Simulation summary

Within HISS, an O dangling bond (backed by one Si) with added CH3 near the interface of SiO2 on Si0.75Ge0.25(001) strained to Si (5.4 Å deep in a-SiO₂, measured from interface 1) (remark: one site in one model; the site was built around H, so may be tight; a lower structure may be missing; not checked against measurements) is found to have a passivation reaction energy (negative if exothermic) exchanging atoms with graphite and H2 molecules (Fermi level at mid-gap of Si0.75Ge0.25) of -2.41 eV and a passivation reaction energy (negative if exothermic) from CH4, releasing 1/2 H2 (Fermi level at mid-gap of Si0.75Ge0.25) of -0.96 eV.